Calculated properties

transition-state theory on optB88-vdW//r2SCAN+rVV10 gives the reaction OH* + Si(OH)(OtBu)3 → C12H27O4Si* + H2O (Si(OH)(OtBu)3 = tris(tert-butoxy)(hydroxy)silane) on model SiOCH: methylated a-SiO₂, 2.8 Si-CH₃ nm⁻², 1.4 OH nm⁻² (1.45 nm² supercell, gas pressure 10 Pa) (remark: r2SCAN+rVV10 missed its lab check on sticking probabilities; one patch of a glass that a learned potential made; the slab may have a lower form; with estimated vibrations) a log10 of the net rate per site in s⁻¹, ignoring competing reactions (150 °C) of -5.9, a log10 of the net rate per site in s⁻¹, ignoring competing reactions (250 °C) of -5.5, a log10 of the net rate per site in s⁻¹, ignoring competing reactions (350 °C) of -5.3 and a log10 of the net rate per site in s⁻¹, ignoring competing reactions (450 °C) of -5.1. transition-state theory on r2SCAN+rVV10 predicts that the reaction RuO4 → RuO4* (in which the surface's Si-N bond parts) at a full inhibitor layer of HCOOH (bound by HCOOH + NH2* → CHO2* + NH3; 4.3 per nm²) on a-Si₃N₄ with an areal density of 4.3 per nm² for NH₂ and 4.3 per nm² for NH (1.16 nm² supercell, gas pressure 10 Pa) (remark: not checked against measurements; from a constrained structure, not a true saddle; its edge-sharing tetrahedra may be unusually reactive; one patch of a glass that a learned potential made; other bonds change too; the final products' energy is unknown; the slab has a lower form; with estimated vibrations) has a log10 of the net rate per site in s⁻¹, ignoring competing reactions (150 °C) of -35.8, a log10 of the net rate per site in s⁻¹, ignoring competing reactions (250 °C) of -28.8 and a log10 of the net rate per site in s⁻¹, ignoring competing reactions (350 °C) of -24.0. transition-state theory on optB88-vdW//r2SCAN+rVV10 gives the reaction O-H* + MoO2Cl2 → O-MoOCl2(OH)* on amorphous HfO2 with 6.7 OH per nm² (1.19 nm² cell, gas at 10 Pa) (remark: r2SCAN+rVV10 missed its lab check on sticking probabilities; a higher saddle may lie on the way; one patch of a glass that a learned potential made; the product can fall back, so it assumes a further step that takes 1 s; with estimated vibrations) a log10 of the net rate per site in s⁻¹, ignoring competing reactions (150 °C) of -2.3, a log10 of the net rate per site in s⁻¹, ignoring competing reactions (250 °C) of -1.8, a log10 of the net rate per site in s⁻¹, ignoring competing reactions (350 °C) of -2.7 and a log10 of the net rate per site in s⁻¹, ignoring competing reactions (450 °C) of -4.2. transition-state theory on optB88-vdW//r2SCAN+rVV10 gives the reaction Ru(tmm)(CO)3 → Ru(tmm)(CO)2* + CO* (Ru(tmm)(CO)3 = tricarbonyl(trimethylenemethane)ruthenium) at a full inhibitor layer of pyridine (bound by pyridine → C5H4N* + ½ H2; 4.7 per nm²) on bare Cu(111) (1.48 nm² cell, gas at 10 Pa) (remark: not checked against measurements; a higher saddle may lie on the way; a surface atom is drawn up, over an unknown barrier; an unconfirmed saddle; the product can fall back, so it assumes a further step that takes 1 s; with estimated vibrations) a log10 of the net rate per site in s⁻¹, ignoring competing reactions (150 °C) of -29.2, a log10 of the net rate per site in s⁻¹, ignoring competing reactions (250 °C) of -26.2 and a log10 of the net rate per site in s⁻¹, ignoring competing reactions (350 °C) of -24.1. transition-state theory on HSE06-D3(BJ)//r2SCAN+rVV10 gives the reaction Si-H* + SiH3(NSi2H6) → Si-SiH3* + disilazane on H-passivated Si(100)-2×1 with each dimer atom bonded to one H (1.18 nm² supercell, gas pressure 10 Pa) (remark: r2SCAN+rVV10 missed its lab check on sticking probabilities) a log10 of the net rate per site in s⁻¹, ignoring competing reactions (150 °C) of -12.8, a log10 of the net rate per site in s⁻¹, ignoring competing reactions (250 °C) of -10.5, a log10 of the net rate per site in s⁻¹, ignoring competing reactions (350 °C) of -9.0 and a log10 of the net rate per site in s⁻¹, ignoring competing reactions (450 °C) of -7.8. transition-state theory on optB88-vdW//r2SCAN+rVV10 predicts that the reaction Ru(tmm)(CO)3 → Ru(tmm)(CO)2* + CO (Ru(tmm)(CO)3 = tricarbonyl(trimethylenemethane)ruthenium) at a full inhibitor layer of (dimethylamino)trimethylsilane (bound by SiMe3(NMe2) + H* → SiC3H9* + C2H7N; 3.0 per nm²), less one molecule per cell, on hydroxylated m-ZrO₂(-111) surface (4.5 bridging OH/nm²) (1.33 nm² supercell, gas pressure 10 Pa) (remark: not checked against measurements; an unconfirmed saddle; with estimated vibrations) has a log10 of the net rate per site in s⁻¹, ignoring competing reactions (150 °C) of -11.9, a log10 of the net rate per site in s⁻¹, ignoring competing reactions (250 °C) of -9.7 and a log10 of the net rate per site in s⁻¹, ignoring competing reactions (350 °C) of -8.3. transition-state theory on optB88-vdW//r2SCAN+rVV10 gives the reaction HfI4 → HfI3* + I* at a full inhibitor layer of butylphosphonic acid (bound by BuPO3H2 → PC4H10O3* + ½ H2; 5.4 per nm²) on clean W(110) (1.48 nm² supercell, gas pressure 10 Pa) (remark: not checked against measurements; from a constrained structure, not a true saddle; the final products' energy is unknown; with estimated vibrations) a log10 of the net rate per site in s⁻¹, ignoring competing reactions (150 °C) of -96.8, a log10 of the net rate per site in s⁻¹, ignoring competing reactions (250 °C) of -78.7 and a log10 of the net rate per site in s⁻¹, ignoring competing reactions (350 °C) of -66.4. transition-state theory on optB88-vdW//r2SCAN+rVV10 gives the reaction Hf(OtBu)4 → C16H35HfO4* + H* (by C-H scission; Hf(OtBu)4 = tetrakis(tert-butoxo)hafnium) at a full inhibitor layer of ethanol (bound by EtOH → C2H5O* + ½ H2; 5.7 per nm²) on clean Ru(0001) (1.57 nm² supercell, gas pressure 10 Pa) (remark: not checked against measurements; assumes that the H is carried off; the inhibitors move aside, over an unknown barrier; with estimated vibrations) a log10 of the net rate per site in s⁻¹, ignoring competing reactions (150 °C) of -14.9, a log10 of the net rate per site in s⁻¹, ignoring competing reactions (250 °C) of -13.2 and a log10 of the net rate per site in s⁻¹, ignoring competing reactions (350 °C) of -12.0. transition-state theory on optB88-vdW//r2SCAN+rVV10 gives the reaction Ru(tmm)(CO)3 → Ru(tmm)(CO)2* + CO* (Ru(tmm)(CO)3 = tricarbonyl(trimethylenemethane)ruthenium) on bare TiN(100) (1.16 nm² cell, gas at 10 Pa) (remark: r2SCAN+rVV10 missed its lab check on sticking probabilities; the product can fall back, so it assumes a further step that takes 1 s) a log10 of the net rate per site in s⁻¹, ignoring competing reactions (150 °C) of 2.3, a log10 of the net rate per site in s⁻¹, ignoring competing reactions (250 °C) of -0.7, a log10 of the net rate per site in s⁻¹, ignoring competing reactions (350 °C) of -2.7 and a log10 of the net rate per site in s⁻¹, ignoring competing reactions (450 °C) of -4.2. transition-state theory on rev-vdW-DF2//r2SCAN+rVV10 predicts that the reaction GaMe3 → GaMe2* + Me* (GaMe3 = trimethylgallium) at a full inhibitor layer of aniline (bound by aniline → C6H6N* + ½ H2; 2.6 per nm²), less one molecule per cell, on clean Mo(110) (1.54 nm² supercell, gas pressure 10 Pa) (remark: not checked against measurements; from a constrained structure, not a true saddle; the product can fall back, so it assumes a further step that takes 1 s; with estimated vibrations) has a log10 of the net rate per site in s⁻¹, ignoring competing reactions (150 °C) of 4.3, a log10 of the net rate per site in s⁻¹, ignoring competing reactions (250 °C) of 4.1 and a log10 of the net rate per site in s⁻¹, ignoring competing reactions (350 °C) of 2.8. transition-state theory on r2SCAN+rVV10 gives the reaction O-H* + MoCp2H2 → O-MoH2(C5H5)* + CpH (MoCp2H2 = bis(cyclopentadienyl)dihydridomolybdenum) at a full inhibitor layer of acetic acid (bound by AcOH + OH* → C2H3O2* + H2O; 5.4 per nm²) on amorphous Al₂O₃ with 7.2×10¹⁴ OH/cm² (1.11 nm² supercell, gas pressure 10 Pa) (remark: not checked against measurements; one patch of a glass that a learned potential made; the reference layer relaxed to a lower form; the slab has a lower form; with estimated vibrations) a log10 of the net rate per site in s⁻¹, ignoring competing reactions (150 °C) of -42.9, a log10 of the net rate per site in s⁻¹, ignoring competing reactions (250 °C) of -34.8 and a log10 of the net rate per site in s⁻¹, ignoring competing reactions (350 °C) of -29.4. transition-state theory on HSE06-D3(BJ)//r2SCAN+rVV10 gives the reaction MoCp2H2 → MoH(C5H5)2* + H* (MoCp2H2 = bis(cyclopentadienyl)dihydridomolybdenum) on amorphous WO₃ with 4.1 × 10¹⁴ OH/cm² (model of W native oxide) (1.46 nm² supercell, gas pressure 10 Pa) (remark: r2SCAN+rVV10 missed its lab check on sticking probabilities; a higher saddle may lie on the way; an unconfirmed saddle; one patch of a glass that a learned potential made; the product can fall back, so it assumes a further step that takes 1 s; with estimated vibrations) a log10 of the net rate per site in s⁻¹, ignoring competing reactions (150 °C) of -9.7, a log10 of the net rate per site in s⁻¹, ignoring competing reactions (250 °C) of -9.5, a log10 of the net rate per site in s⁻¹, ignoring competing reactions (350 °C) of -10.3 and a log10 of the net rate per site in s⁻¹, ignoring competing reactions (450 °C) of -10.8. transition-state theory on rev-vdW-DF2//r2SCAN+rVV10 predicts that the reaction [C4H9S]* + Ru(EtCp)2 → EtCp* + [C4H9S]Ru(EtCp) (Ru(EtCp)2 = bis(ethylcyclopentadienyl)ruthenium) at a full inhibitor layer of butanethiol (bound by BuSH → C4H9S* + ½ H2; 6.1 per nm²) on clean Co(0001) (1.47 nm² supercell, gas pressure 10 Pa) (remark: not checked against measurements; a structure isn't fully relaxed; a surface atom is drawn up, over an unknown barrier; an inhibitor lifts off the surface, over an unknown barrier; from a constrained structure, not a true saddle; the final products' energy is unknown; with estimated vibrations) has a log10 of the net rate per site in s⁻¹, ignoring competing reactions (150 °C) of -79.7, a log10 of the net rate per site in s⁻¹, ignoring competing reactions (250 °C) of -64.7 and a log10 of the net rate per site in s⁻¹, ignoring competing reactions (350 °C) of -54.5. transition-state theory on optB88-vdW//r2SCAN+rVV10 gives the reaction HfCl4 → HfCl3* + Cl* at a full inhibitor layer of trimethoxy(propyl)silane (bound by Si(nPr)(OMe)3 → SiC6H15O3* + ½ H2; 1.8 per nm²) on clean Pt(111) (1.67 nm² supercell, gas pressure 10 Pa) (remark: not checked against measurements; from a constrained structure, not a true saddle; the product can fall back, so it assumes a further step that takes 1 s; the top may be a constrained point on the way into the layer; with estimated vibrations) a log10 of the net rate per site in s⁻¹, ignoring competing reactions (150 °C) of -4.3, a log10 of the net rate per site in s⁻¹, ignoring competing reactions (250 °C) of -3.7 and a log10 of the net rate per site in s⁻¹, ignoring competing reactions (350 °C) of -4.8. transition-state theory on rev-vdW-DF2//r2SCAN+rVV10 gives the reaction Si-H* + MoOCl4 → Si-Cl* + MoHOCl3 on (0001)-oriented 4H-SiC whose topmost Si atoms each carry one chemisorbed H (0.98 nm² supercell, gas pressure 10 Pa) (remark: this method missed its lab check on sticking probabilities; an electron probably moves on adsorption; on the hexagonally stacked one of this polytype's two terraces; with estimated vibrations) a log10 of the net rate per site in s⁻¹, ignoring competing reactions (150 °C) of -17.7, a log10 of the net rate per site in s⁻¹, ignoring competing reactions (250 °C) of -14.4, a log10 of the net rate per site in s⁻¹, ignoring competing reactions (350 °C) of -12.1 and a log10 of the net rate per site in s⁻¹, ignoring competing reactions (450 °C) of -10.5. transition-state theory on ωB97M-V//r2SCAN+rVV10 gives the reaction N-H* + Ge2H6 → N-GeH2(GeH3)* + H2 on amorphous Si2N2O with 1.7 NH2, 3.4 OH and 3.4 NH per nm² (1.18 nm² cell, gas at 10 Pa) (remark: r2SCAN+rVV10 missed its lab check on sticking probabilities; its edge-sharing tetrahedra may be unusually reactive; one patch of a glass that a learned potential made; the slab has a lower form; with estimated vibrations) a log10 of the net rate per site in s⁻¹, ignoring competing reactions (150 °C) of -18.1, a log10 of the net rate per site in s⁻¹, ignoring competing reactions (250 °C) of -14.8, a log10 of the net rate per site in s⁻¹, ignoring competing reactions (350 °C) of -12.5 and a log10 of the net rate per site in s⁻¹, ignoring competing reactions (450 °C) of -10.9. transition-state theory on rev-vdW-DF2//r2SCAN+rVV10 gives the reaction [C2H5O]* + MoCl5 → Cl* + [C2H5O]MoCl4 at a full inhibitor layer of ethanol (bound by EtOH + OH* → C2H5O* + H2O; 4.7 per nm²), less one molecule per cell, on amorphous Ta2O5 with 4.7 OH per nm² (1.27 nm² cell, gas at 10 Pa) (remark: not checked against measurements; from a constrained structure, not a true saddle; in the adsorbed product the ligand only bridges to the surface; one patch of a glass that a learned potential made; the separated products may be too high; the slab has a lower form; the top may be a constrained point on the way into the layer; with estimated vibrations) a log10 of the net rate per site in s⁻¹, ignoring competing reactions (250 °C) of 0.7, a log10 of the net rate per site in s⁻¹, ignoring competing reactions (400 °C) of 0.4 and a log10 of the net rate per site in s⁻¹, ignoring competing reactions (550 °C) of 0.3. transition-state theory on optB88-vdW//r2SCAN+rVV10 gives the reaction Mo(cht)(CO)3 → C10H7MoO3* + H* (by C-H scission; Mo(cht)(CO)3 = tricarbonyl(cycloheptatriene)molybdenum) on pristine C54-TiSi₂(001) (1.57 nm² supercell, gas pressure 10 Pa) (remark: r2SCAN+rVV10 missed its lab check on sticking probabilities; a lower path may exist; a lower, reacted state exists; assumes that the H is carried off; includes a rearrangement of the surface; other bonds change too; the adsorbed molecule has a nearly broken bond; the slab has a lower form) a log10 of the net rate per site in s⁻¹, ignoring competing reactions (150 °C) of -2.5, a log10 of the net rate per site in s⁻¹, ignoring competing reactions (250 °C) of 0.0, a log10 of the net rate per site in s⁻¹, ignoring competing reactions (350 °C) of 1.7 and a log10 of the net rate per site in s⁻¹, ignoring competing reactions (450 °C) of 2.9.